First-principles data

[r²SCAN] trigonal SrBPO5 (P3_221), lattice fixed to that of BaBPO5: strong-absorption edge at α = 10 × 10⁴ cm⁻¹ = 7.689 eV, R at 589 nm = 5.865 %, n(589 nm) = 1.639, extinction coefficient κ (λ = 589 nm) = 0.000, n(193 nm) = 1.843, extinction coefficient κ (λ = 193 nm) = 0.004
[M06-2X] hexagonal WSi2 (P6222), +2% uniaxial strain along [0001], other dimensions held: strong-absorption edge at α = 10 × 10⁴ cm⁻¹ = 3.482 eV, R at 589 nm = 37.81 %, n(589 nm) = 4.194, extinction coefficient κ (λ = 589 nm) = 0.000, n(193 nm) = 4.222, extinction coefficient κ (λ = 193 nm) = 2.473; vs experimental value: unstrained WSi2 (C11b, I4/mmm): refractive index = 1.159 (single crystal, at 193.7 nm, in the basal plane, reflectivity and ellipsometry)
[PBEsol] gurimite (Ba3V2O8), [1-100] axis strained uniaxially by -1%: strong-absorption edge at α = 10 × 10⁴ cm⁻¹ = 3.957 eV, R at 589 nm = 15.11 %, n(589 nm) = 2.272, extinction coefficient κ (λ = 589 nm) = 0.000, n(193 nm) = 2.481, extinction coefficient κ (λ = 193 nm) = 1.103
[PBEsol] orthorhombic Ca2Ga2O5 (Ima2), [010] axis strained uniaxially by +1.2%: strong-absorption edge at α = 10 × 10⁴ cm⁻¹ = 4.299 eV, R at 589 nm = 12.34 %, n(589 nm) = 2.083, extinction coefficient κ (λ = 589 nm) = 0.000, n(193 nm) = 2.433, extinction coefficient κ (λ = 193 nm) = 0.784
[N12-SX] trigonal Hf2SnS5Se (P3m1): strong-absorption edge at α = 10 × 10⁴ cm⁻¹ = 2.728 eV, R at 589 nm = 26.07 %, n(589 nm) = 3.087, extinction coefficient κ (λ = 589 nm) = 0.000, n(193 nm) = 2.831, extinction coefficient κ (λ = 193 nm) = 1.829
[HSE06] monoclinic CuNbO3 (P2_1/c), -1% equibiaxial strain in (001): strong-absorption edge at α = 10 × 10⁴ cm⁻¹ = 2.376 eV, R at 589 nm = 27.94 %, n(589 nm) = 3.240, extinction coefficient κ (λ = 589 nm) = 0.076, n(193 nm) = 2.635, extinction coefficient κ (λ = 193 nm) = 1.087
[evGW0@r2SCAN] tetragonal Sr2OTe (P4/nmm): strong-absorption edge at α = 10 × 10⁴ cm⁻¹ = 4.516 eV, R at 589 nm = 13.51 %, n(589 nm) = 2.163, extinction coefficient κ (λ = 589 nm) = 0.000, n(193 nm) = 2.310, extinction coefficient κ (λ = 193 nm) = 1.405
[HSE06] CsCdZn3As3 (Pmm2): strong-absorption edge at α = 10 × 10⁴ cm⁻¹ = 2.363 eV, R at 589 nm = 33.97 %, n(589 nm) = 3.772, extinction coefficient κ (λ = 589 nm) = 0.278, n(193 nm) = 1.141, extinction coefficient κ (λ = 193 nm) = 2.333
[HSE06] orthorhombic ZnSiN2 (Pna21), +1.8% shear strain between [100] and [010]: strong-absorption edge at α = 10 × 10⁴ cm⁻¹ = 6.207 eV, R at 589 nm = 12.32 %, n(589 nm) = 2.082, extinction coefficient κ (λ = 589 nm) = 0.000, n(193 nm) = 2.708, extinction coefficient κ (λ = 193 nm) = 0.208; vs experimental value: ZnSiN2 (Pna21): refractive index = 2.205 (film, at 676.4 nm, along c, TE max guided mode, assumed to be n_z)
[r2SCAN+rVV10] monoclinic CdI3 (C2), +0.8% equibiaxial strain in (100): strong-absorption edge at α = 10 × 10⁴ cm⁻¹ = 2.512 eV, R at 589 nm = 20.46 %, n(589 nm) = 2.652, extinction coefficient κ (λ = 589 nm) = 0.003, n(193 nm) = 2.059, extinction coefficient κ (λ = 193 nm) = 0.905
[HSE06] SnGe3Se3Te (Amm2), +2% biaxial strain in the (100) plane, other dimensions held: strong-absorption edge at α = 10 × 10⁴ cm⁻¹ = 1.240 eV, R at 589 nm = 61.48 %, n(589 nm) = 5.419, extinction coefficient κ (λ = 589 nm) = 3.882, n(193 nm) = 1.251, extinction coefficient κ (λ = 193 nm) = 1.960
[r²SCAN] monoclinic Ag4C4N4Te3S (Pm): strong-absorption edge at α = 10 × 10⁴ cm⁻¹ = 3.089 eV, R at 589 nm = 17.47 %, n(589 nm) = 2.434, n(193 nm) = 1.749, extinction coefficient κ (λ = 193 nm) = 0.961
[PBE0] chalcopyrite CuGaSe2, +1.6% equibiaxial strain in (110): strong-absorption edge at α = 10 × 10⁴ cm⁻¹ = 2.902 eV, R at 589 nm = 26.42 %, n(589 nm) = 3.090, extinction coefficient κ (λ = 589 nm) = 0.265, n(193 nm) = 2.747, extinction coefficient κ (λ = 193 nm) = 1.702; vs experimental value: unstrained CuGaSe2 (I-42d): refractive index = 2.97 (single crystal, at 810 nm)
[r²SCAN] rhombohedral ordered Mg0.8Hg0.2Se (R-3m): strong-absorption edge at α = 10 × 10⁴ cm⁻¹ = 2.446 eV, R at 589 nm = 28.13 %, n(589 nm) = 3.250, extinction coefficient κ (λ = 589 nm) = 0.162, n(193 nm) = 1.970, extinction coefficient κ (λ = 193 nm) = 1.798
[PBEsol] monoclinic TiGeO4 (C2/m): strong-absorption edge at α = 10 × 10⁴ cm⁻¹ = 3.229 eV, R at 589 nm = 18.57 %, n(589 nm) = 2.515, extinction coefficient κ (λ = 589 nm) = 0.000, n(193 nm) = 2.301, extinction coefficient κ (λ = 193 nm) = 0.974
[HSE06] tetragonal ordered Hg0.6Zn0.4S (I-4m2): strong-absorption edge at α = 10 × 10⁴ cm⁻¹ = 2.691 eV, R at 589 nm = 22.73 %, n(589 nm) = 2.770, extinction coefficient κ (λ = 589 nm) = 0.354, n(193 nm) = 2.723, extinction coefficient κ (λ = 193 nm) = 1.042
[mBJ] monoclinic Cu2SO3 (P2_1/c): strong-absorption edge at α = 10 × 10⁴ cm⁻¹ = 2.729 eV, R at 589 nm = 15.99 %, n(589 nm) = 2.332, extinction coefficient κ (λ = 589 nm) = 0.016, n(193 nm) = 1.523, extinction coefficient κ (λ = 193 nm) = 0.377
[r²SCAN] wadsleyite (Mg2SiO4), 5 GPa: strong-absorption edge at α = 10 × 10⁴ cm⁻¹ = 7.427 eV, R at 589 nm = 6.355 %, n(589 nm) = 1.674, extinction coefficient κ (λ = 589 nm) = 0.000, n(193 nm) = 1.900, extinction coefficient κ (λ = 193 nm) = 0.060; vs experimental value: Mg2SiO4 (beta, Imma) at ambient pressure: refractive index = 1.702 (mean index of birefringent phase)
[HSEsol+SOC] CaZrPb2O6 (F-43m): strong-absorption edge at α = 10 × 10⁴ cm⁻¹ = 4.646 eV, R at 589 nm = 15.09 %, n(589 nm) = 2.271, extinction coefficient κ (λ = 589 nm) = 0.000, n(193 nm) = 2.194, extinction coefficient κ (λ = 193 nm) = 1.100
[mTASK] Ba4Ga6O12S (I-43m): strong-absorption edge at α = 10 × 10⁴ cm⁻¹ = 6.503 eV, R at 589 nm = 5.403 %, n(589 nm) = 1.606, extinction coefficient κ (λ = 589 nm) = 0.000, n(193 nm) = 1.941, extinction coefficient κ (λ = 193 nm) = 0.142
[LDA] Hg4Se3S (Pm): strong-absorption edge at α = 10 × 10⁴ cm⁻¹ = 2.122 eV, n(589 nm) = 3.978, extinction coefficient κ (λ = 589 nm) = 0.443, n(193 nm) = 0.937, extinction coefficient κ (λ = 193 nm) = 1.791
[TPSSh] BaF2 (P63/mmc), at 4 GPa: strong-absorption edge at α = 10 × 10⁴ cm⁻¹ = 8.416 eV, R at 589 nm = 5.757 %, n(589 nm) = 1.631, extinction coefficient κ (λ = 589 nm) = 0.000, n(193 nm) = 1.771, extinction coefficient κ (λ = 193 nm) = 0.000; vs experimental value: BaF2 (Fm-3m) at ambient pressure: refractive index = 1.5 (rounded value)
[HSE06] 2H-YCuO2 (P6_3/mmc), -1.5% equibiaxial strain in (0001): strong-absorption edge at α = 10 × 10⁴ cm⁻¹ = 4.204 eV, R at 589 nm = 11.29 %, n(589 nm) = 2.012, extinction coefficient κ (λ = 589 nm) = 0.000, n(193 nm) = 1.647, extinction coefficient κ (λ = 193 nm) = 0.670
[PBEsol] tetragonal Ca2SnGeO6 (I4/m): strong-absorption edge at α = 10 × 10⁴ cm⁻¹ = 3.624 eV, R at 589 nm = 14.22 %, n(589 nm) = 2.211, extinction coefficient κ (λ = 589 nm) = 0.000, n(193 nm) = 2.613, extinction coefficient κ (λ = 193 nm) = 0.733
[r²SCAN] tetragonal AgBGeSe4 (I-4): strong-absorption edge at α = 10 × 10⁴ cm⁻¹ = 2.018 eV, R at 589 nm = 35.24 %, n(589 nm) = 3.790, extinction coefficient κ (λ = 589 nm) = 0.683, n(193 nm) = 1.897, extinction coefficient κ (λ = 193 nm) = 1.935
[PBEsol] tetragonal AgBGeO4 (I-4): strong-absorption edge at α = 10 × 10⁴ cm⁻¹ = 3.811 eV, R at 589 nm = 11.66 %, n(589 nm) = 2.037, extinction coefficient κ (λ = 589 nm) = 0.013, n(193 nm) = 2.139, extinction coefficient κ (λ = 193 nm) = 0.511
[PBEsol] Pb6S2SeTe3 (C2/m), +1.5% biaxial strain in the (001) plane, other dimensions held: strong-absorption edge at α = 10 × 10⁴ cm⁻¹ = 1.267 eV, R at 589 nm = 66.81 %, n(589 nm) = 6.077, extinction coefficient κ (λ = 589 nm) = 4.812, n(193 nm) = 1.282, extinction coefficient κ (λ = 193 nm) = 1.494
[mTASK] monoclinic Sr4Al2Ge2AsP (Pm): strong-absorption edge at α = 10 × 10⁴ cm⁻¹ = 1.627 eV, R at 589 nm = 25.05 %, n(589 nm) = 2.745, n(193 nm) = 1.726, extinction coefficient κ (λ = 193 nm) = 1.829
[r²SCAN] rhombohedral RbIrF6 (R-3m), lattice fixed to that of KIrF6: strong-absorption edge at α = 10 × 10⁴ cm⁻¹ = 3.180 eV, R at 589 nm = 9.356 %, n(589 nm) = 1.881, extinction coefficient κ (λ = 589 nm) = 0.000, n(193 nm) = 2.063, extinction coefficient κ (λ = 193 nm) = 0.044
[r²SCAN] Ba2MgMoO6 (Fm-3m): strong-absorption edge at α = 10 × 10⁴ cm⁻¹ = 3.163 eV, R at 589 nm = 18.18 %, n(589 nm) = 2.486, extinction coefficient κ (λ = 589 nm) = 0.000, n(193 nm) = 1.959, extinction coefficient κ (λ = 193 nm) = 0.061
[optB86b-vdW] monoclinic Mg3Al2P4 (C2/c), 6 GPa: strong-absorption edge at α = 10 × 10⁴ cm⁻¹ = 2.694 eV, R at 589 nm = 33.43 %, n(589 nm) = 3.740, extinction coefficient κ (λ = 589 nm) = 0.064, n(193 nm) = 1.272, extinction coefficient κ (λ = 193 nm) = 2.848
[HSE06] wurtz-stannite Cu2CdSiS4, 2.5 GPa: strong-absorption edge at α = 10 × 10⁴ cm⁻¹ = 4.058 eV, R at 589 nm = 18.33 %, n(589 nm) = 2.497, extinction coefficient κ (λ = 589 nm) = 0.000, n(193 nm) = 2.615, extinction coefficient κ (λ = 193 nm) = 1.439